DFT results

- an O vacancy in amorphous In-Ga-Zn oxide (In:Ga:Zn = 2:1:3), 162-atom sample no. 3: DD-PBE0 (remark: a learned potential made the glass; not checked against measurements; a lower path may be missing) long-range migration barrier from the deepest site (charge +2) 1.42 eV
- oxygen vacancy containing a single hydrogen atom, low-density amorphous InGaZnO<sub>4</sub>, 4.75 g/cc: HISS (remark: a learned potential made the glass; not checked against measurements; some of its traps are shallow in r2SCAN, and may ionise in a larger cell) standard deviation over sites of the transition level (+1/-1) 0.29 eV, standard deviation over sites of the transition level (+1/-1, after any downhill hop at each charge) 0.27 eV
- gallium zinc oxide (amorphous, 1 Ga per 5 Zn), Zn atom (bonded to 4 O; to 3 O without the defect; 3.09 Å from the defect) at interstitial H (charge -1; as a hydroxyl; nearest metals Zn at 2.5 Å, Zn at 2.5 Å, Zn at 2.6 Å, Zn at 2.6 Å and Zn at 3.1 Å): r2SCAN meta-GGA (remark: not checked against measurements; a learned potential made the glass; metals trap two of the electrons, and in HSE06 such forms are almost never as stable as charge +1; includes a lasting rearrangement of the glass; without the cell's charged background, about 0.2 eV higher per unit of positive charge; with the core hole its sign may differ) initial-state Zn 1s binding-energy shift (relative to its element's mean in the defect-free film) -0.08 eV, initial-state Zn 1s binding-energy shift (relative to the same atom without the defect) -1.19 eV
- CH<sub>2</sub>C(O)CHCCH(a) → CH<sub>2</sub>C(O)CHC(a) + CH(a) on the molybdenum (110) surface: harmonic transition-state theory on optB88-vdW//rev-vdW-DF2 (remark: the same calculation in rev-vdW-DF2 missed its lab check on barriers) log10 of the forward rate constant in s⁻¹ (200 °C) 4.0, log10 of the forward rate constant in s⁻¹ (300 °C) 5.7, log10 of the forward rate constant in s⁻¹ (400 °C) 6.9, log10 of the backward rate constant in s⁻¹ (300 °C, per site at unit coverages) 2.4
- product complex of the gas-phase ligand exchange Pt(MeCp)(CH3)3 + AlH3 → PtH(CH3)3 + AlH2(MeCp), 2S+1 = 1: ωB97X-D3(BJ) Al-C distance (bond that the reaction forms) 2.04 Å, Al-C Mayer bond order (bond that the reaction forms) 0.99
- amorphous SiO<sub>2</sub> with 4.1 F atoms/nm², C atom (in CH3; bonded to 3 H, and to Si of the surface) of reacted AlMe3 (split into C2H6Al (on F and O) and CH3 (on Si)), 0.69 nm⁻² coverage: r2SCAN+rVV10 (remark: one small patch, and a learned potential made the glass; the surface is metastable, as it has a lower form; other products may be lower) bond length C-H 1.09 Å, bond length C-Si (to the surface) 1.82 Å, height above the adsorbate-free surface's top heavy atom 0.0 Å
- NiO(100) at zero adsorbate coverage, reaction Ni* + HfCl4(g) → [1 Hf in Ni's place, with 2 Cl adsorbed]* + NiCl2(g) at a top Ni atom (originally bonded to 5 O), 1.38 nm² surface cell: RPBE//r2SCAN+rVV10 (remark: not checked against measurements) reaction energy of the conversion -0.82 eV
- NbN (space group P-6m2), Al on N's site: PBEsol on r2SCAN geometries (remark: not checked against measurements) solution energy (against bulk Al and N2) 8.84 eV
- amorphous In-Ga-Zn oxide (In:Ga:Zn = 10:1:1), O atom (bonded to 3 In and 1 Zn; 3.86 Å from the defect) at interstitial H (charge +1; as a hydroxyl; nearest metals In at 2.6 Å, In at 2.7 Å, In at 2.7 Å, Ga at 2.9 Å and In at 3.0 Å): HSE06 on r2SCAN geometries (remark: such values missed their lab check; a learned potential made the glass) quadrupole coupling C_Q of ¹⁷O -2.12 MHz
- clean Cu(111), S atom (bonded to 3 Cu of the surface) of adsorbed atomic S, 1.14 nm⁻² coverage: PBEsol ΔSCF on r2SCAN+rVV10 geometries (remark: not checked against measurements) core-level S 2p3/2 binding-energy shift (relative to S bonded to 2 H in gaseous H2S, after adding the adsorbate-free surface's work function) -4.38 eV
- O vacancy near the interface of monoclinic HfO<sub>2</sub>(001) on amorphous SiO<sub>2</sub>, z = 1.9 Å into a-SiO<sub>2</sub> (z = 0 at interface 2), bonding neighbors: 2 Si: HISS (remark: one site in one model; a metastable level in HSE06; a nearby site is lower; a lower state of another sort isn't counted; the same calculation in HSE06 missed its lab check) transition level above valence band of monoclinic HfO2 (+2/+1) 4.67 eV
- one aluminum atom on free-standing monolayer 1H-MoS<sub>2</sub> with oxygen in place of one sulfur of the upper face: RPBE on r2SCAN+rVV10 geometries (remark: not checked against measurements) barrier to pass through the sheet from where it lands (from above) 4.07 eV, barrier to pass through the sheet from where it lands (from below) 3.54 eV
- O vacancy near the SiO<sub>2</sub>/Al<sub>0.25</sub>Ga<sub>0.75</sub>N interface, polar faces of Al<sub>0.25</sub>Ga<sub>0.75</sub>N, 1.0 Å into the amorphous SiO2 from interface 1, the metal face, (0001), of Al0.25Ga0.75N against SiO2, total charge 0, reaction: the O vacancy + H2 → 2 H on its cations: HSE06 + transition-state theory with a kT/h prefactor (remark: one path at one site in one model; the reactants have a lower arrangement; not checked against measurements) log10 of the zero-point-corrected forward rate per second (at 125 °C) 7.2, log10 of the zero-point-corrected forward rate per second (at 400 °C) 9.8
- adsorbed Hf(CH<sub>3</sub>)<sub>2</sub> on Hf/N-terminated HfN(100): optB88-vdW//rev-vdW-DF2 (remark: the same calculation in rev-vdW-DF2 missed its lab check) formation energy (against Hf(s), CH4(g) and H2(g)) 0.49 eV
- HF<sub>2</sub>⁻-induced Si–C bond scission in Si(OH)<sub>2</sub>F–CH<sub>3</sub> (low-k OSG cluster model) in aqueous solution, adduct-free direct pathway, 1 M etchant, 3 added explicit waters: PBE0-D3(BJ)/SMD//B3LYP-D4 (remark: this method missed its lab check; the change with temperature is unreliable) log10 of the Eyring rate per bond in s⁻¹ (80 °C, 1 mol/L of etchant) -10.3
- an interstitial O2 molecule in amorphous In-Ga-Zn oxide (In:Ga:Zn = 1:3:2), mean over sites beside voids: HSE06 (relaxed in HSE06) (remark: a learned potential made the glass; not checked against measurements, and a related check on crystals missed) effective correlation energy U 0.12 eV
- amorphous In-Ga-Zn oxide (In:Ga:Zn = 1:1:2), O atom (bonded to 1 In, 1 Ga and 2 Zn at 1.87 to 2.27 Å), defect-free, quenched sample 1: HSE06 on r2SCAN geometries (remark: such values missed their lab check; a learned potential made the glass) quadrupole coupling C_Q of ¹⁷O -2.51 MHz
- isolated neutral Ga–Zr diatomic system, lowest-energy state found, separate α and β spatial orbitals: scalar-relativistic r2SCAN expectation value of S² (0.7 Å apart) 3.77, expectation value of S² (0.8 Å apart) 3.77, expectation value of S² (0.9 Å apart) 3.77, expectation value of S² (1 Å apart) 3.77, expectation value of S² (1.1 Å apart) 0.76, expectation value of S² (1.2 Å apart) 0.76
- gas-phase dissociation MoO2(NEt2) → MoO(NEt2) + O: B2GP-PLYP-D3(BJ)//ωB97X-D3(BJ) (remark: not checked against measurements) bond dissociation energy at 0 K 6.87 eV
- a-HfO<sub>2</sub> with a surface OH coverage of 6.7 per nm², reaction Hthd → thd* + H* (by O-H scission; Hthd = 2,2,6,6-tetramethyl-3,5-heptanedione (enol)), 2.39 nm² slab cell, gas phase at 10 Pa: transition-state theory on HSE06-D3(BJ)//r2SCAN+rVV10 (remark: r2SCAN+rVV10 missed its lab check on sticking probabilities; a lower path may exist; an unconfirmed saddle; one patch of a glass that a learned potential made; other bonds change too; with estimated vibrations) log10 of the rate constant of the reaction from the adsorbed state in s⁻¹ (250 °C) 12.7
- gas-phase addition of SiH4 to WO2Cl2 to form WH(O)(SiH3O)Cl2: transition-state theory with Eckart tunneling on PW6B95-D3(BJ)//ωB97X-D3(BJ) (remark: not checked against measurements; may be far slower at low pressure) log10 of the rate constant in cm³ molecule⁻¹ s⁻¹ (100 °C, high-pressure limit) -21.9, log10 of the rate constant in cm³ molecule⁻¹ s⁻¹ (200 °C, high-pressure limit) -20.1, log10 of the rate constant in cm³ molecule⁻¹ s⁻¹ (300 °C, high-pressure limit) -18.9, log10 of the rate constant in cm³ molecule⁻¹ s⁻¹ (400 °C, high-pressure limit) -18.0
- GaN (gallium nitride), Zn-on-Ga substitution next to the H interstitial, charge 0, C3v symmetry, atom: the defect's H, with 1 N and 1 Zn as neighbours: r2SCAN meta-GGA on-site force constant (stiffest axis, with all other atoms held) 43.1 eV/Å², on-site force constant (middle axis, with all other atoms held) 1.57 eV/Å², on-site force constant (softest axis, with all other atoms held) 1.56 eV/Å², harmonic zero-point energy with H less that with D 83 meV
- InP (indium phosphide) (space group F-43m, cubic), (110) APB, with in-plane displacement from the ideal configuration, biaxial strain ε<sub>∥</sub> = +2%, fault repeat distance 29 Å: HSE06 on r2SCAN geometries (remark: not checked against measurements) calculated band gap without the fault 1.033 eV
- reaction 2 Ru(acac)3(g) + 21/2 [AlH(CH3)2]2(g) → Ru2Al3(s) + 4 AlH2(acac)(g) + 14 Al(CH3)3(g) + 2 Hacac(g) + 11/2 H2(g), Hacac: acetylacetone (enol), acac: acetylacetonate: r2SCAN+rVV10//rev-vdW-DF2 (remark: this method missed its lab check, putting depositions too far uphill) electronic reaction energy -2.15 eV, reaction free energy with each gas at 1 bar (200 °C) -12.61 eV, reaction free energy with each gas at 1 bar (300 °C) -14.61 eV, reaction free energy with each gas at 1 bar (400 °C) -16.60 eV
- unsupported (001) nanosheet comprising 5 cationic layers of orthorhombic Pbcn-ZrO<sub>2</sub>, indexing cell: 5.0 × 5.6 × 5.2 Å, adsorbates: none: HSE06 on r2SCAN+rVV10 geometries (remark: not checked against measurements; the Pbcn crystal isn't quite a minimum; the k-mesh can miss a band edge) ionisation energy (face with the higher vacuum level) 8.36 eV, ionisation energy (face with the lower vacuum level) 7.12 eV, electron affinity (face with the higher vacuum level) 3.50 eV, electron affinity (face with the lower vacuum level) 2.26 eV, calculated band gap (counting any surface states) 4.86 eV
- H-terminated Si(111) surface, one H atop each top Si atom, after Cl substitution of 7.8 H nm⁻², removal of one surface atom as SiCl(g), 1.15 nm² surface cell: RPBE//r2SCAN+rVV10 (remark: not checked against measurements; an upper bound) removal energy (at the easiest site found, with any ligands taken from the surface) 4.87 eV
- La-doped m-ZrO<sub>2</sub> (P21/c, 12.5% cation substitution, charge-compensating vacancies at 3.12% of O sites, dopants sequentially filling neighboring cation planes normal to the polar-phase b axis), no applied stress or strain, modeled with a Zr<sub>28</sub>La<sub>4</sub>O<sub>62</sub> cell: r2SCAN+rVV10 effective coordination number of La 6.2, mean bond length of La 2.387 Å, effective coordination number of Zr 6.5, mean bond length of Zr 2.139 Å, effective coordination number of O 3.3, mean bond length of O 2.153 Å
- the aqueous cleavage of the Si-O bond of Si(OSiH3)2(OCH3)-OSiH3 (a cluster model of SiO2) by water (helped by H3PO4), 3 further explicit waters, etchant at 1 mol/L, associative path: ωB97M-V/SMD//B3LYP-D4 (remark: this method missed its lab check) gas-phase electronic part of the Gibbs energy barrier at 25 °C 109.9 kJ/mol, continuum solvation part of the Gibbs energy barrier at 25 °C -80.7 kJ/mol, zero-point part of the Gibbs energy barrier at 25 °C 10.2 kJ/mol, thermal enthalpy part of the Gibbs energy barrier at 25 °C -5.9 kJ/mol, entropic (-TΔS) part of the Gibbs energy barrier at 25 °C 70.8 kJ/mol
- an O vacancy in amorphous In-Ga oxide (In:Ga = 1:5), mean over sites: HSE06 hybrid DFT (remark: a learned potential made the glass; not checked against measurements; the RPA puts such levels lower in energy) transition level below conduction band (+2/0) 0.21 eV, transition level below conduction band (+2/0, after any downhill hop at each charge) -0.05 eV, transition level below conduction band (+2/0, with both charges kept at one site) 0.33 eV
- gaseous AlMe2(dmae), name: (2-dimethylaminoethoxo)dimethylaluminium: ωB97M-V//ωB97X-D3(BJ) change in the cation's energy on relaxing from the neutral's geometry -0.59 eV
- adsorbed Ti(NH<sub>2</sub>)Br<sub>4</sub> on N/Ti-terminated TiN(100): rev-vdW-DF2 shortest bond from adsorbate Ti to surface N 2.15 Å, shortest bond from adsorbate Ti to surface Ti 3.08 Å, shortest bond from adsorbate Br to surface Ti 2.60 Å, shortest bond from adsorbate N to surface Ti 2.11 Å, longest Ti-Br bond length within the adsorbate 2.62 Å, Ti-N bond length within the adsorbate 2.08 Å
- hydrolytic cleavage of the Si-O bond in aqueous Si(CH<sub>3</sub>)(OH)<sub>2</sub>-OSi(OH)<sub>3</sub> (a cluster representing a low-k OSG dielectric), associative reaction in pure water with 3 more waters included explicitly: ωB97M-V/SMD//B3LYP-D4 (remark: this method missed its lab check) electronic energy of the reactant complex relative to the separated reactants -57.8 kJ/mol, electronic energy of the first transition state relative to the separated reactants (Si-O forms and 2 H transfers) 46.8 kJ/mol, electronic energy of the intermediate relative to the separated reactants (adduct) 35.6 kJ/mol, electronic energy of the second transition state relative to the separated reactants (Si-O breaks and H transfer) 38.2 kJ/mol, electronic energy of the product complex relative to the separated reactants -41.0 kJ/mol